Formula	Case	Method	Remark	Harmonic wavenumber (intensity-weighted mean) [cm-1]	Harmonic wavenumber with D in place of H [cm-1]
α-cristobalite SiO2(101) with a single-silanol density of 4.9 nm⁻²	band of the Si-O stretch of OH bonded to Si (mixed with the motion of the slab's own bonds; the lower in wavenumber of 2 such; 2 modes per cell) at the reacting site after the step O-H* + Si(nPr)(OMe)3 → O-Si(nPr)(OMe)2* + MeOH, in-plane cell area of 1.6 nm²	r²SCAN+rVV10	such values missed their lab check in r2SCAN+rVV10; the product may have lower forms	907	915